First-principles data

With PBEsol, we obtain for ordered Cd₀.₂Zn₀.₈Te (R3m) a volume of 29 Å³/atom.

With PBEsol, we obtain for BaPd2PAs (P4mm) a volume of 21 Å³/atom.

With MACE-MPA-0 (machine-learned potential), we obtain for ordered In₀.₅Ga₀.₅N (Pmc2₁) a volume of 14 Å³/atom.

Calculations on ordered Si₀.₅Ge₀.₅ (Pmma) with GFN1-xTB (tight binding) yield a volume of 23 Å³/atom.